compound & system & theory & remark & initial-state contribution to the O 1s binding energy shift from the average over O atoms in the defect-free film [eV] & initial-state contribution to the O 1s binding energy shift, referenced to the same atom with no defect present [eV] \\
\hline
InGaZnO4 (amorphous, low density, 4.75 g/cm³) & O atom (bonded to 2 In and 2 Zn; 3.75 Å from the defect) at interstitial H (charge -1; as a hydroxyl; nearest metals Ga at 2.4 Å, Zn at 2.6 Å, In at 2.8 Å, Zn at 3.3 Å and Zn at 3.4 Å) & r²SCAN & not checked against measurements; a learned potential made the glass; metals trap two of the electrons, and in HSE06 such forms are almost never as stable as charge +1; includes a lasting rearrangement of the glass; without the cell's charged background, about 0.2 eV higher per unit of positive charge; with the core hole its sign may differ & 0.20 & -0.08 \\